At the HSE06+D3 level, Ba3PbO4 (space group P4mm, No. 99) (remark: doubtful: the cell and its end members may not have kept one structure) shows a PbO–BaO mixing energy (P4/nmm endmembers as reference) of 5.327 meV atom⁻¹.